Computed values

r2SCAN+rVV10 predicts that MgB$_2$C$_2$ in Pnnm, #58 (remark: doubtful: it includes the strain energy of another functional's geometry) has a ΔE$_f$ of -0.26 eV atom⁻¹.

r²SCAN gives K$_3$BrCl$_2$F$_6$ in C2/m, #12 a ΔE$_f$ of -1.84 eV atom⁻¹.

vdW-DF-cx predicts that Nb$_2$Ti$_2$GeSi in P4mm, #99 has a ΔE$_f$ of -0.60 eV atom⁻¹.

r²SCAN gives LaAuZnAs$_2$ in P3m1, #156 a ΔE$_f$ of -0.82 eV atom⁻¹.

LDA predicts that Be2Zn3CdSe4Te2 in P1 (remark: doubtful: it includes the strain energy of another functional's geometry) has a ΔE$_f$ of -0.53 eV atom⁻¹.

r2SCAN+D4 gives AlClBr$_2$ in P1, #1 (remark: doubtful: it includes the strain energy of another functional's geometry) a ΔE$_f$ of -1.57 eV atom⁻¹.

HSE06 gives LiNiTe$_2$ in R$\bar{3}$m, #166 (remark: doubtful: it includes the strain energy of another functional's geometry) a ΔE$_f$ of -0.44 eV atom⁻¹.

PET-MAD-S 1.6 (machine-learned potential) gives ordered MgTe$_{0.25}$S$_{0.75}$ in P$\bar{4}$3m, #215 a ΔE$_f$ of -1.48 eV atom⁻¹.